Simulation summary

| Compound | Symmetry | System | Functional | Remark | Result |
|---|---|---|---|---|---|
| Pd_2 on Si(111) terminated with 1 ML CH3, counted as one CH3 per top Si atom | - | without surface reaction | HSE06+D3(BJ)//r2SCAN+rVV10 | the same calculation in r2SCAN+rVV10 missed its lab check; an atom lies within the surface; a lower flat form between the capping groups may have been missed; a much lower form may have been missed; rests on an intact structure that is metastable against reacting with the surface; a lower structure may have been missed; the heaped form may be barely stable, or a saddle | energy of the heaped or upright form less the flat-lying form -0.90 eV |
| neutral Fe atom interacting with a neutral Rh atom in vacuum | - | lowest-energy state found, μ > 0 for Rh(δ+) polarity | scalar-relativistic r2SCAN | - | dipole moment (1.2 Å apart) -0.17 D; dipole moment (1.3 Å apart) -0.11 D; dipole moment (1.4 Å apart) 0.71 D; dipole moment (1.5 Å apart) 0.52 D; dipole moment (1.6 Å apart) 0.44 D; dipole moment (1.8 Å apart) 0.06 D |
| α-cristobalite SiO2(101) with 4.9 single silanols per nm² | - | Al atom (bonded to 4 Cl) of intact adsorbed Al2Cl6, coverage 0.61 per nm² | r2SCAN ΔSCF on r2SCAN+rVV10 geometries | its lab check passed, but had no case like this; partly dissociated, with a bond stretched by over 18%; its calibration, in a metal, may not carry over; at best metastable, as a reacted form is lower | core-level Al 2p3/2 binding energy (from the vacuum level of the adsorbate-free surface, calibrated to one measured line) 81.22 eV |
| CH3NC(CH3)NCH(a) → CH3NC(CH3)NC(a) + H(a) on the Cu(111) facet | - | - | RPBE//rev-vdW-DF2 | not checked against measurements | reaction energy (each species adsorbed separately) -0.05 eV |
| indium gallium zinc oxide | R3m | niobium atom occupying a zinc lattice site, orientationally averaged, ordered configuration, 1×10²⁰ cm⁻³ defects in the +3 charge state, without scattering by free carriers | r2SCAN + T-matrix and Boltzmann transport | this method missed its lab check on dopants that give free carriers; the defect's scattering is probably a little low; the real, disordered material conducts heat much less well | lattice thermal conductivity at 300 K (free paths limited by boundaries to 20 nm) 4.65 W/(m K); lattice thermal conductivity at 300 K (free paths limited by boundaries to 100 nm) 7.38 W/(m K); lattice thermal conductivity at 300 K (free paths limited by boundaries to 1000 nm) 11.8 W/(m K) |
| otherwise clean 1 ML Ge/Si(001)-(2×1) | - | reaction SiH3* → SiH2* + H* (decomposition of an adsorbed fragment; the group's H moves to a surface Ge atom that is three or more bonds from its site, and its Si atom bonds to a surface Ge atom that is two bonds from its site) at the two atoms of one dimer (Ge-SiH3 and Ge-H), A = 2.36 nm² per surface cell | r2SCAN+rVV10 | a state with two lone dangling bonds may have a lower, spin-polarized form | length of the new H-Ge bond in the product 1.54 Å; length of the new Si-Ge bond in the product 2.45 Å |
| reaction CNH* → NH* + C* on Si-terminated ZrSi2(021) (axes c < a < b) | - | - | r2SCAN+rVV10//rev-vdW-DF2 | the same calculation in rev-vdW-DF2 missed its lab check | activation barrier from the adsorbed reactant 0.94 eV |
| β-Si3N4(0001) (6.0 NH2/nm², 6.0 NH/nm²) | - | C atom (in CH3AlCl; bonded to 3 H and Al) of the adsorbed product of the step N-H* + AlMe2Cl → N-AlMeCl* + CH4, 0.67 nm⁻² coverage | r2SCAN+rVV10 | the product may have lower forms | shortest bond length C-H 1.09 Å; longest bond length C-H 1.10 Å; bond length C-Al 1.99 Å; height above the adsorbate-free surface's top heavy atom 1.9 Å |
| ceria (cerium dioxide) | Fm-3m | zinc interstitial defect | r2SCAN with HSE06 band edges + a polaron self-interaction correction | a lower state may be missing | zero phonon line (hole capture at charge +1) 3.21 eV; relaxation energy (hole capture at charge +1) 0.44 eV; mean phonon energy (hole capture at charge +1) 64 meV; lower bound on the Huang Rhys factor (hole capture at charge +1) 6.9; classical barrier to nonradiative capture (hole capture at charge +1) 4.36 eV; emission width at 300 K (hole capture at charge +1) 0.43 eV |
| the reaction Al(iPr-amd)(CH3)* → Al(iPr-amd)* + CH3* on Al-terminated θ-CuAl2(001) | - | iPr-amd: N,N'-diisopropylacetamidinate | rev-vdW-DF2 | this method puts whole depositions too far uphill | reaction energy (each species adsorbed separately) 0.19 eV |
| antipolar orthorhombic (Pbca) HfO2 with Zr on 25% of the cation sites, with the dopants filling adjacent cation planes in turn, normal to the polar phase's b axis | - | stress-free, Hf24Zr8O64 cell | PBEsol | not checked against measurements | energy relative to the polar Pca21 phase -15.3 meV per formula unit |
| MoF6 adsorbed on bare CoSi2(111), ending in a Si-Co-Si trilayer | - | coverage 0.91 per nm², reacted: split into MoF4 (on Co and Si) and 2 × F (on Si), 2 Mo-F bonds opened | vdW-DF2 | not checked against measurements; other products may be lower | reactive adsorption energy from the gas (negative if exothermic) -2.62 eV |
| an extra Cu atom in amorphous Si4O5N2 | - | charge -1, Fermi level at mid-gap, mean over cells' lowest sites | PBEsol on r2SCAN geometries | not checked against measurements; a learned potential made the glass | solution energy (against bulk Cu) 1.88 eV; solution energy (against a free Cu atom) -2.20 eV |
| inward diffusion of O at the ferromagnetic Ni(111) surface | - | 2.1 O/nm², most stable site at depth ≤ 2.15 Å → most stable site at 2.15–4.3 Å depth | r2SCAN+rVV10 on rescaled rev-vdW-DF2 geometries | - | overall barrier (without zero-point energy) 1.65 eV |
| CH3CH2CH3 adsorbed on Si-terminated C54-TiSi2(111) | - | - | rev-vdW-DF2 | - | C-C bond length within the adsorbate 1.53 Å |
| zincblende boron phosphide | F-43m | tin atom occupying a phosphorus lattice site, [defect] = 1×10²⁰ cm⁻³, q = -1, ignoring scattering from mobile carriers | HSE06 (partly with r2SCAN force constants) + T-matrix and Boltzmann transport | the same calculation in r2SCAN missed its lab check on dopants that give free carriers | lattice thermal conductivity at 300 K (with only the defect's mass change) 163 W/(m K); lattice thermal conductivity at 300 K (with only the defect's force-constant change) 394 W/(m K) |